Calculated properties

| Formula | Symmetry | Case | Theory | Result |
|---|---|---|---|---|
| Y3AuZn | Cmcm | 197Au Mössbauer spectrum | r²SCAN | Au Mössbauer ΔEQ 0.20 mm/s; zz component of the Au electric-field-gradient tensor in its principal axis system 1.80 ×10²¹ V/m²; Au-site field-gradient asymmetry parameter 0.54 |
| CuScOTe | P4/nmm | - | r²SCAN | electron effective mass including polaronic renormalisation 2.5 m₀ |